We ran r²SCAN with HSE06's shift on Te₀.₄Sb₀.₃₉Ge₀.₂₁ glass (remark: a learned potential made the glass) and found that its n at 1550 nm is 5.430.